r2SCAN+rVV10 predicts that a surface N atom (bonded to 2 Si, and to Hf of the adsorbate; 1.5 Å below the adsorbate-free surface's top heavy atom) beside the adsorbed product of the step Hf-N-H* + BCl3 → Hf-N-BCl2* + HCl (earlier: HfCl4 binds at N-H and loses Cl as HCl, then NH3 replaces the grafted group's Cl with NH2, releasing HCl (three times)) on (0001) face of beta-Si$_{3}$N$_{4}$ bearing 6.0 NH$_{2}$ and 6.0 NH species per square nanometre (coverage 0.67 × 10¹⁴ cm⁻²) (remark: the product may have lower forms) has a bond length N-Si of 1.68 Å and a bond length N-Hf (to the adsorbate) of 2.16 Å.